First-principles data

BaCeO$_{3}$ perovskite, Pnma phase, no external stress, a ≤ b ≤ c in pseudocubic notation; DFT-LDA (remark: not checked against measurements); average inter-octahedral bond angle at the shared anions 153.9 deg; max. cell-angle deviation from 90° 0.1 deg
SrZrO$_{3}$ perovskite, Pnma phase, no external stress, a ≤ b ≤ c in pseudocubic notation; r²SCAN+rVV10 (remark: not checked against measurements); average inter-octahedral bond angle at the shared anions 155.6 deg; max. cell-angle deviation from 90° 0.4 deg
NdGaO$_{3}$ perovskite, Pnma phase, no external stress, a ≤ b ≤ c in pseudocubic notation; GGA-PBEsol (remark: not checked against measurements); average inter-octahedral bond angle at the shared anions 152.4 deg; max. cell-angle deviation from 90° 1.3 deg
PrAlO$_{3}$ perovskite, equilibrium R$\bar{3}$c lattice, pseudocubic axes a, b, c from shortest to longest; GGA-PBEsol (remark: not checked against measurements); average inter-octahedral bond angle at the shared anions 165.0 deg; max. cell-angle deviation from 90° 0.4 deg
Ruddlesden-Popper phase Ba$_{3}$Ti$_{2}$O$_{7}$, stress-free, space group Fmm2, the ideal Ruddlesden-Popper cell's axes a ≤ b; DFT-LDA (remark: not checked against measurements); average inter-octahedral bond angle at the shared anions 177.6 deg
Ruddlesden-Popper phase Ba$_{4}$Zr$_{3}$O$_{10}$, stress-free, space group Cmce, the ideal Ruddlesden-Popper cell's axes a ≤ b; GGA-PBEsol (remark: not checked against measurements; its symmetry isn't settled); average inter-octahedral bond angle at the shared anions 174.1 deg; max. cell-angle deviation from 90° 0.1 deg
Ca-doped SrTiO$_{3}$ perovskite (4 Ca replacing Sr per 8 f.u.), one quasi-random cell, (001) film at -2% biaxial strain, space group P42mc, pseudocubic axes a ≤ b; GGA-PBEsol (remark: not checked against measurements; the perovskite cell's tilts and polarity may come from its cation order; for one orientation of the dopants); average inter-octahedral bond angle at the shared anions 160.2 deg
Ca-doped SrTiO$_{3}$ perovskite (3 Ca replacing Sr per 8 f.u.), unstressed Pm structure, one quasi-random configuration, a ≤ b ≤ c in pseudocubic notation; r²SCAN+rVV10 (remark: not checked against measurements; the perovskite cell's tilts and polarity may come from its cation order); average inter-octahedral bond angle at the shared anions 163.5 deg
AgNbO$_{3}$ perovskite, equilibrium P21/c lattice, pseudocubic axes a, b, c from shortest to longest; GGA-PBEsol (remark: not checked against measurements); average inter-octahedral bond angle at the shared anions 157.1 deg; max. cell-angle deviation from 90° 1.4 deg
TbScO$_{3}$ perovskite, Pnma phase, no external stress, a ≤ b ≤ c in pseudocubic notation; DFT-LDA (remark: not checked against measurements); average inter-octahedral bond angle at the shared anions 140.4 deg; max. cell-angle deviation from 90° 3.1 deg
Ca-doped BaTiO$_{3}$ perovskite (4 Ca replacing Ba per 8 f.u.), a single unstressed quasirandom supercell of Pmm2 symmetry, pseudocubic cell edges a ≤ b ≤ c; GGA-PBEsol (remark: not checked against measurements; the perovskite cell's tilts and polarity may come from its cation order); average inter-octahedral bond angle at the shared anions 163.5 deg
SrGeO$_{3}$ perovskite, equilibrium I4/mcm lattice, pseudocubic axes a, b, c from shortest to longest; DFT-LDA (remark: not checked against measurements; its symmetry isn't settled); average inter-octahedral bond angle at the shared anions 174.3 deg
Ruddlesden-Popper phase Sr$_{3}$Hf$_{2}$O$_{7}$, zero-stress Cmc2_1 structure, axes as in the ideal tetragonal RP cell, a ≤ b; r²SCAN+rVV10 (remark: not checked against measurements); average inter-octahedral bond angle at the shared anions 159.6 deg; max. cell-angle deviation from 90° 0.2 deg
LaYO$_{3}$ perovskite, Pnma phase, no external stress, a ≤ b ≤ c in pseudocubic notation; r²SCAN+rVV10 (remark: not checked against measurements); average inter-octahedral bond angle at the shared anions 139.2 deg; max. cell-angle deviation from 90° 2.0 deg
Ruddlesden-Popper phase Sr$_{4}$Ti$_{3}$O$_{10}$, stress-free, space group Cmce, the ideal Ruddlesden-Popper cell's axes a ≤ b; r²SCAN+rVV10 (remark: not checked against measurements; its symmetry isn't settled); average inter-octahedral bond angle at the shared anions 178.4 deg
perovskite CaSnO3, stress-free, space group Pnma, pseudocubic axes a ≤ b ≤ c; DFT-LDA (remark: not checked against measurements); average inter-octahedral bond angle at the shared anions 144.8 deg; max. cell-angle deviation from 90° 2.0 deg
perovskite YScO3, stress-free, space group Pnma, pseudocubic axes a ≤ b ≤ c; GGA-PBEsol (remark: not checked against measurements); average inter-octahedral bond angle at the shared anions 139.5 deg; max. cell-angle deviation from 90° 3.0 deg
perovskite cell of 8 CaTiO$_{3}$ units with co-substitution of 1 Ti by Mg and 2 Ca by La, stress-free P1 cell, most stable ordering found, pseudocubic frame with a ≤ b ≤ c; DFT-LDA (remark: not checked against measurements; the perovskite cell's tilts and polarity may come from its cation order); average inter-octahedral bond angle at the shared anions 154.1 deg; max. cell-angle deviation from 90° 0.9 deg
LaYbO$_{3}$ perovskite, Pnma phase, no external stress, a ≤ b ≤ c in pseudocubic notation; GGA-PBEsol (remark: not checked against measurements); average inter-octahedral bond angle at the shared anions 141.5 deg; max. cell-angle deviation from 90° 1.8 deg
GdAlO$_{3}$ perovskite, Pnma phase, no external stress, a ≤ b ≤ c in pseudocubic notation; GGA-PBEsol (remark: not checked against measurements); average inter-octahedral bond angle at the shared anions 154.1 deg; max. cell-angle deviation from 90° 1.1 deg
Ruddlesden-Popper phase Ca$_{2}$TiO$_{4}$, stress-free, space group Pbca, the ideal Ruddlesden-Popper cell's axes a ≤ b; r²SCAN+rVV10 (remark: not checked against measurements); average inter-octahedral bond angle at the shared anions 157.8 deg; max. cell-angle deviation from 90° 0.3 deg
Ruddlesden-Popper Ba2TiO4, stress-free, space group Cmcm, the ideal Ruddlesden-Popper cell's axes a ≤ b; r²SCAN+rVV10 (remark: not checked against measurements; functionals give different space groups); average inter-octahedral bond angle at the shared anions 176.9 deg; max. cell-angle deviation from 90° 0.1 deg